Crystal  Space group  Case  Functional  Result
TiW  P21/m  -  DFT-r2SCAN  volume 16.2 Å³/atom
Pd$_3$Pt$_2$Sn$_2$  #12  119Sn Mössbauer spectrum  DFT-r2SCAN  isomer shift against CaSnO3 or SnO2 (Sn) 1.40 mm/s; quadrupole splitting (Sn) -0.63 mm/s; field gradient Vzz (Sn) 7.58 ×10²¹ V/m²; field gradient's asymmetry (Sn) 0.09
Ca$_2$Ag$_3$Ge$_2$  #12  -  DFT-r2SCAN  nearest neighbours (Ag–Ge) 2.71 Å; nearest neighbours (Ca–Ge) 3.06 Å
Ba$_4$AsPI$_2$  #10  -  r²SCAN+rVV10  electrons per atom (filled shells, Ba 5p) 6.0; band centre from the valence band top (filled shells, Ba 5p) -12.84 eV; electrons per atom (filled shells, As 4s) 1.8; band centre from the valence band top (filled shells, As 4s) -8.27 eV; electrons per atom (filled shells, As 4p) 5.0; band centre from the valence band top (filled shells, As 4p) -0.32 eV